Calculated properties

intermetallic HgTi3 (space group Pm-3m), Zn_Hg center, 1 out of 8 by DFT-LDA → near-Fermi-level density of states (DOS, window half-width ≈ 0.4 eV) 1.284 states/eV per atom
LiCo6P4 (lithium cobalt phosphide) (space group P-6m2) by DFT-LDA → near-Fermi-level density of states (DOS, window half-width ≈ 0.4 eV) 0.580 states/eV per atom
3R-CaSi2 (10-11) surface, slab thickness = 12.9 Å by DFT-LDA → near-Fermi-level density of states (DOS, window half-width ≈ 0.2 eV) 0.426 states/eV per atom
fluorite-type CoSi2 (space group Fm-3m), (311) surface, 4.8 Å film by DFT (PBEsol) → near-Fermi-level density of states (DOS, window half-width ≈ 0.2 eV) 0.516 states/eV per atom
GaInPSb (space group R3m) by DFT (PBE) → ΔH_f -0.08 eV/atom
FeB-type LaSi (010) surface, slab thickness = 4.0 Å by DFT (PBEsol) → ionization potential 2.65 eV
ordered Zr0.5Ti0.5N (space group R-3m) by DFT (PBEsol) → near-Fermi-level density of states (DOS, window half-width ≈ 0.2 eV) 0.404 states/eV per atom
SnSb (tin antimonide) (space group I-4m2), (100) facet, slab thickness = 9.1 Å by optB88-vdW → near-Fermi-level density of states (DOS, window half-width ≈ 0.2 eV) 0.455 states/eV per atom